SnGeO4 in P2/c, No. 13 was studied in DFT-r2SCAN, where its total magnetic moment per atom equals 0.00 Bohr magnetons per atom.

Within DFT-r2SCAN, FeAl4N5 in I-4, No. 82 is found to have a total magnetic moment per atom of 0.00 Bohr magnetons per atom.

YTa2C3 in P-3m1, No. 164 was studied in DFT-r2SCAN, where its total magnetic moment per atom equals 0.00 Bohr magnetons per atom.

Within optB86b-vdW, technetium(IV) fluoride (TcF4) in I4/mmm, No. 139 is found to have a total magnetic moment per atom of 0.00 Bohr magnetons per atom.

Within DFT-r2SCAN, LuCuO2 in R-3m, No. 166 is found to have a total magnetic moment per atom of 0.00 Bohr magnetons per atom.

Be16BC7 in P4/mmm, No. 123 was studied in DFT-r2SCAN, where its total magnetic moment per atom equals 0.00 Bohr magnetons per atom.

SrAgInP2 in P3m1 was studied in DFT-r2SCAN, where its total magnetic moment per atom equals 0.00 Bohr magnetons per atom.

Bi(CO3)F in Amm2, No. 38 was studied in rev-vdW-DF2, where its total magnetic moment per atom equals 0.00 Bohr magnetons per atom.

YBiV2O8 in I-4 was studied in DFT-r2SCAN, where its total magnetic moment per atom equals 0.00 Bohr magnetons per atom.

Ag4Sn in R-3m, No. 166 was studied in vdW-DF-cx, where its total magnetic moment per atom equals 0.00 Bohr magnetons per atom.

Within DFT-r2SCAN, Ba2La2MgTi3O12 in R-3 is found to have a total magnetic moment per atom of 0.00 Bohr magnetons per atom.

Within DFT-r2SCAN, Cu4AlSi in P2_1/m, No. 11 is found to have a total magnetic moment per atom of 0.00 Bohr magnetons per atom.

Within r²SCAN+rVV10, La4As2O4S5 in P1 is found to have a total magnetic moment per atom of 0.00 Bohr magnetons per atom.

GeB4O8 in C2, No. 5 was studied in DFT-r2SCAN, where its total magnetic moment per atom equals 0.00 Bohr magnetons per atom.

TlBi in Pm-3m, No. 221 was studied in DFT-r2SCAN, where its total magnetic moment per atom equals 0.00 Bohr magnetons per atom.

Within DFT-r2SCAN, Ag6ZnBe2Si3Se12 in I-4, No. 82 is found to have a total magnetic moment per atom of 0.00 Bohr magnetons per atom.

Within r²SCAN+rVV10, SrZr2N3 in P-3m1, No. 164 is found to have a total magnetic moment per atom of 0.00 Bohr magnetons per atom.

SmFeO3 in R3c was studied in r²SCAN+U (remark: 4f moments left out), where its total magnetic moment per atom equals 0.00 Bohr magnetons per atom. Experimentally, SmFeO3 (orthoferrite, Pnma) has a saturation moment per atom of 0.0082 μB (in a saturating field, weak ferromagnetic moment of canted antiferromagnet).

Ca4MgS5 in Immm, No. 71 was studied in DFT-r2SCAN, where its total magnetic moment per atom equals 0.00 Bohr magnetons per atom.

Ti5Pt3 in P6_3/mcm, No. 193 was studied in DFT-PBEsol, where its total magnetic moment per atom equals 0.00 Bohr magnetons per atom.

Within DFT-r2SCAN, Ni2Al3Si in R3m, No. 160 is found to have a total magnetic moment per atom of 0.00 Bohr magnetons per atom.

Within r²SCAN+rVV10, HgCd3Ga4As4S4 in Pm is found to have a total magnetic moment per atom of 0.00 Bohr magnetons per atom.

Within r²SCAN+U, WSiO4 in Cc, No. 9 is found to have a total magnetic moment per atom of 0.00 Bohr magnetons per atom.

Within DFT-r2SCAN, CaMgN2 in R-3m, No. 166 is found to have a total magnetic moment per atom of 0.00 Bohr magnetons per atom.

Hg3Cd5As4Br4 in Pmm2, No. 25 was studied in r²SCAN+rVV10, where its total magnetic moment per atom equals 0.00 Bohr magnetons per atom.

Within DFT-r2SCAN, Cu6Cr3RhMo4O24 in C2/c, No. 15 is found to have a total magnetic moment per atom of 0.08 Bohr magnetons per atom.

RbCuS2 in Cmcm, No. 63 was studied in DFT-r2SCAN, where its total magnetic moment per atom equals 0.00 Bohr magnetons per atom.

Within r²SCAN+rVV10, LiPrTe in I4/mmm, No. 139 (remark: 4f moments left out) is found to have a total magnetic moment per atom of 0.00 Bohr magnetons per atom.

Sc2SiSe in Cmcm, No. 63 was studied in DFT-r2SCAN, where its total magnetic moment per atom equals 0.00 Bohr magnetons per atom.

YBi6S4 in R-3m was studied in DFT-r2SCAN, where its total magnetic moment per atom equals 0.00 Bohr magnetons per atom.

CuGa2 in Fm-3m, No. 225 was studied in r²SCAN+rVV10, where its total magnetic moment per atom equals 0.00 Bohr magnetons per atom.

Within DFT-r2SCAN, Rb2CdGe in Cmcm, No. 63 is found to have a total magnetic moment per atom of 0.00 Bohr magnetons per atom.